DFT results

LDA gives In2Mg3Ca3 (space group P-62m, No. 189) a density of states within about 0.4 eV of the Fermi level of 0.652 states/eV per atom.
r²SCAN+rVV10 gives Ni substituting for Co in CoCuF6 (space group R-3) (1 in 4) (remark: doubtful: the cells may differ in a second way, such as a distortion that only some of them made, so their differences needn't come from the stated change) a density of states within about 0.4 eV of the Fermi level of 0.222 states/eV per atom and a spin polarisation near the Fermi level of -69.53 %.
LDA (VWN) gives Mo substituting for vanadium (6-fold site) in V2Nb (space group P63/mmc, No. 194) (12.5% Mo substitution) a density of states within about 0.4 eV of the Fermi level of 0.912 states/eV per atom.
HSE06 predicts that Sc substituting for Ta (site 1 of 2) in Ta3NbW4 (space group Pmmm) (8.33% Sc) has a density of states within about 0.4 eV of the Fermi level of 0.672 states/eV per atom.
SCAN+rVV10 gives MAX-phase InZr2N a density of states within about 0.4 eV of the Fermi level of 0.391 states/eV per atom.
PBEsol predicts that damiaoite (In2Pt) has a density of states within about 0.4 eV of the Fermi level of 0.380 states/eV per atom.
r²SCAN+SOC gives a neutral Ru monovacancy in Ru2LaGeP (space group I4mm, No. 107) (supercell size: 25 atoms) a density of states within about 0.4 eV of the Fermi level of 0.459 states/eV per atom.
PBEsol gives a neutral Zn vacancy (site 1 of 2) in PtCu3Zn4 (space group Pmma) (32-atom cell) a density of states within about 0.4 eV of the Fermi level of 0.303 states/eV per atom.
SCAN+rVV10 gives a neutral As monovacancy (site 1 of 2) in La8As4PSe3 (space group R-3m, No. 166) (supercell size: 32 atoms) a density of states within about 0.4 eV of the Fermi level of 0.448 states/eV per atom.
HSE06 predicts that a neutral Ga vacancy (4-fold site) in Ba2Sr3InGa5 (space group P-6m2) (33-atom cell) has a density of states within about 0.4 eV of the Fermi level of 0.498 states/eV per atom.
HSE06+D3(BJ) gives a neutral Pt monovacancy (site 2 of 4) in Pt4HfSe9Te (space group P3m1, No. 156) (supercell size: 45 atoms) a density of states within about 0.4 eV of the Fermi level of 0.217 states/eV per atom.
HSE06 gives Cu6BaAs2 (space group P4/mmm, No. 123) a density of states within about 0.4 eV of the Fermi level of 0.175 states/eV per atom.